ZnCd3Se4 in P-43m, neutral Se vacancy, 32-atom cell, from the pure elements
functional: DFT-r2SCAN
ΔE_f: 2.84 eV

TaNbCo2Cu2 in Cm, neutral Co-on-Nb antisite (CoNb) (next to 3 Co, 9 Cu, 1 Nb and 3 Ta), relative to the pure elements, supercell of 36 atoms
functional: SevenNet-l3i5 (machine-learned potential)
ΔE_f: 0.36 eV

AgCuIn4 in Cccm, neutral native Cu interstitial (Cu_i), relative to the pure elements, supercell of 36 atoms
functional: PET-OMAD-S (machine-learned potential)
ΔE_f: 0.68 eV

Y2RuIn3 in P63/mmc, neutral native Ru interstitial (Ru_i), relative to the pure elements, supercell of 36 atoms
functional: DFT-HSE06
remark: doubtful: it includes the strain energy of another functional's geometry
ΔE_f: 1.89 eV

NbW2MoB4 in Amm2, neutral vacant B site (VB) (site 3 of 3), relative to the pure elements, supercell of 24 atoms
functional: PET-MAD-S 1.6 (machine-learned potential)
ΔE_f: 1.22 eV

C15b YbCu4In, neutral In-on-Yb antisite (InYb), relative to the pure elements, supercell of 24 atoms
functional: DFT-HSE06
remark: doubtful: it includes the strain energy of another functional's geometry
ΔE_f: 0.85 eV

NiCuSn2 in Pmma, neutral vacant Cu site (VCu), relative to the pure elements, supercell of 32 atoms
functional: DFT-HSE06
remark: doubtful: it includes the strain energy of another functional's geometry
ΔE_f: 0.73 eV

Fe2RhAu in P4/mmm, neutral vacant Au site (VAu), relative to the pure elements, supercell of 32 atoms
functional: DFT-PBEsol
ΔE_f: 2.41 eV

Mo2Ir3B5 in Imm2, neutral B vacancy (site 3 of 3), 50-atom cell, from the pure elements
functional: r2SCAN+SOC
remark: doubtful: it includes the strain energy of another functional's geometry
ΔE_f: 2.54 eV

La2MnIr3P4 in P-4m2, neutral P vacancy (site 1 of 3), 30-atom cell, from the pure elements
functional: DFT-HSE06
remark: doubtful: it includes the strain energy of another functional's geometry
ΔE_f: -3.55 eV

Pb7Se5Te2 in C2/m, neutral Te vacancy, 42-atom cell, from the pure elements
functional: MACE-MPA-0 (machine-learned potential)
ΔE_f: 1.37 eV

As2O3, neutral O vacancy (site 2 of 3) in a sheet, 20-atom cell, O-rich
functional: DFT-r2SCAN
ΔE_f: 3.03 eV

YAlCO in R-3m, neutral Al-on-Y antisite (next to 6 O), 32-atom cell, from the pure elements
functional: r2SCAN+D3(BJ)-ATM
ΔE_f: 2.68 eV

La3GaO in P4/mmm, neutral native Ga interstitial (Ga_i), relative to the pure elements, supercell of 25 atoms
functional: MACE-MPA-0 (machine-learned potential)
ΔE_f: 0.50 eV

Y3Au7Ga4 in P-1, neutral vacant Y site (VY) (site 2 of 2), relative to the pure elements, supercell of 28 atoms
functional: DFT-PBEsol
ΔE_f: 3.55 eV

YWN3 in Cmcm, neutral native W interstitial (W_i), relative to the pure elements, supercell of 30 atoms
functional: DFT (LDA)
remark: doubtful: it includes the strain energy of another functional's geometry
ΔE_f: 3.42 eV

CdZnS2 in P-4m2, neutral native S interstitial (S_i), relative to the pure elements, supercell of 32 atoms
functional: DFT-PBEsol
ΔE_f: 1.63 eV

InGaAlSb3 in P3m1, neutral vacant In site (VIn) (site 2 of 2), relative to the pure elements, supercell of 36 atoms
functional: DFT-PBEsol
remark: doubtful
ΔE_f: 1.69 eV

MnPd2Ga in P4/mmm, neutral Ga-on-Pd antisite (GaPd), relative to the pure elements, supercell of 32 atoms
functional: DFT-HSE06
remark: doubtful: it includes the strain energy of another functional's geometry
ΔE_f: 1.65 eV

Rb3MnH5 in I4/mcm, neutral vacant Mn site (VMn), relative to the pure elements, supercell of 36 atoms
functional: optB88-vdW
remark: not the ground state; doubtful: it includes the strain energy of another functional's geometry
ΔE_f: 0.17 eV

face-centered cubic aluminum, neutral interstitial C atom (C_i), relative to the pure elements, supercell of 27 atoms
functional: DFT-PBEsol
remark: doubtful
ΔE_f: 1.25 eV

Hf3TaS2Se6 in P2/m, neutral vacant Hf site (VHf) (next to 4 S and 2 Se), relative to the pure elements, supercell of 36 atoms
functional: r2SCAN+D3(BJ)
remark: doubtful: the cell, or its vacuum, may be too small for this result
ΔE_f: 6.19 eV

Au12Cu3Zn in P4/mmm, neutral vacant Cu site (VCu) (site 2 of 2), relative to the pure elements, supercell of 32 atoms
functional: DFT-r2SCAN
ΔE_f: 0.27 eV

LaFeAl2O6 in R3, neutral Fe-on-Al antisite (FeAl) (site 2 of 2), relative to the pure elements, supercell of 40 atoms
functional: optB88-vdW
remark: not the ground state; doubtful: it includes the strain energy of another functional's geometry
ΔE_f: 5.28 eV